Formula  Case  Functional  Remark  ΔE_B(Co 2p3/2) relative to the substrate line [eV]  Initial-state term of ΔE_B(Co 2p3/2) relative to the substrate line [eV]  Final-state (screening) contribution to the Co 2p3/2 binding energy shift from the substrate line [eV]
clean Co(0001)  surface Co atom (bonded to H and 9 Co, and to O of the adsorbate; 0.1 Å above the adsorbate-free surface's top heavy atom) beside the adsorbed product of the step H2O → OH* + H* (H2O dissociates at a bond to H), coverage 1.19 per nm²  r2SCAN ΔSCF on r2SCAN+rVV10 geometries  the product may have lower forms; about the mean of a spin-split line  -0.05  -0.14  0.09